Crystal; Case; Theory; Remark; Result
monoclinic (P21/c) HfO2 with Zr on 50% of the cation sites, with the dopants filling adjacent cation planes in turn, normal to the polar phase's a axis; stress-free, Hf16Zr16O64 cell; r2SCAN+rVV10; -; "unit-cell angle β 99.2 deg; cell volume normalized per cation site 34.63 Å^3"
HfO₂ (polar orthorhombic Pca2₁) doped with Ba on 3.12% of the cation sublattice and charge-balanced by vacancies on 1.56% of O sites; (001)-oriented film at +2% epitaxial strain, biaxial, one Hf₃₁BaO₆₃ special quasirandom structure, uniform switching in which polar layers become spacers and vice versa; LDA; "the same calculation in r2SCAN+rVV10 missed its lab check; real films switch at far lower fields"; "intrinsic switching field from the maximum slope of the energy path, forward 20.0 MV/cm; theoretical intrinsic coercivity from the steepest slope of the polarization-reversal path, backward 19.8 MV/cm"